[GGA-PBEsol] AlCu6Ga (space group Pmm2), at 5 GPa: longest Cu–X distance (X = first-shell neighbor) = 2.561 Å, ΔV/V0 = -3.041 %
[GGA-PBEsol] Co2Cu2Ni (space group Imm2), +0.5% biaxial strain parallel to (010): longest Cu–X distance (X = first-shell neighbor) = 2.504 Å, strain along the (010) plane normal = -0.647 %
[GGA-PBE] Ag3Cu3Sn2 (space group Pm), -1% biaxial strain in the (001) plane: longest Cu–X distance (X = first-shell neighbor) = 3.373 Å, strain along the (001) plane normal = 1.811 %
[GGA-PBE] AgBi2Cu2Ni3 (space group Pmm2), under uniaxial strain of -0.8% in the [010] direction: longest Cu–X distance (X = first-shell neighbor) = 2.916 Å, avg. transverse strain εT = 0.340 %
[LDA] Al4CuRu (space group Cmmm), +2% biaxial strain parallel to (100): longest Cu–X distance (X = first-shell neighbor) = 3.140 Å, strain along the (100) plane normal = -1.719 %
[GGA-PBEsol] CuO8S2Sb (space group Pm), -1.6% biaxial strain parallel to (001): longest Cu–X distance (X = first-shell neighbor) = 2.015 Å, strain along the (001) plane normal = 0.683 %
[GGA-PBEsol] CuHf2Ni (space group Amm2): longest Cu–X distance (X = first-shell neighbor) = 2.735 Å
[GGA-PBEsol] Co2AgCu (space group P2/m), +0.75% biaxial strain in the (001) plane: longest Cu–X distance (X = first-shell neighbor) = 2.626 Å, strain along the (001) plane normal = -0.499 %
[rVV10] CoCuH4O4 (space group P-1), under uniaxial strain of -0.8% in the [100] direction: longest Cu–X distance (X = first-shell neighbor) = 2.033 Å, avg. transverse strain εT = 0.279 %
[GGA-PBE] CoCu5Sn2 (space group Pmm2), at 5 GPa: longest Cu–X distance (X = first-shell neighbor) = 2.965 Å, ΔV/V0 = -3.765 %
[GGA-PBEsol] Cr2CuS2Te2 (space group Cm), -2.25% biaxial strain parallel to (100): longest Cu–X distance (X = first-shell neighbor) = 2.522 Å, strain along the (100) plane normal = 2.375 %
[GGA-PBEsol] Cu2NiSn (space group Amm2), -1% biaxial strain in the (001) plane: longest Cu–X distance (X = first-shell neighbor) = 2.871 Å, strain along the (001) plane normal = 1.169 %
[r²SCAN] Ag5CuSn2 (space group Pmm2), under uniaxial strain of -3% in the [100] direction: longest Cu–X distance (X = first-shell neighbor) = 3.046 Å, avg. transverse strain εT = 1.298 %
[r²SCAN] AgCu2Al3 (space group Fmm2), +1.6% biaxial strain in the (001) plane: longest Cu–X distance (X = first-shell neighbor) = 2.738 Å, strain along the (001) plane normal = -1.667 %
[GGA-PBEsol] Cu2ZnSnSTe3 (space group P1), -2.4% uniaxial strain along [001]: longest Cu–X distance (X = first-shell neighbor) = 2.582 Å, avg. transverse strain εT = 0.753 %
[r²SCAN] Cu3Ni2 (space group C2/m), -4.5% biaxial strain parallel to (001): longest Cu–X distance (X = first-shell neighbor) = 2.622 Å, strain along the (001) plane normal = 5.496 %